Calculated properties

- ZnSe6 (space group C2): r²SCAN hot-hole polar optical phonon emission time 26.3 fs, energy relaxation rate of a hot hole from polar optical phonon (POP) scattering 0.397 eV/ps, m* of hot holes 0.752 m_e, 1/ε_∞ − 1/ε_0 entering the cooling rate 0.0215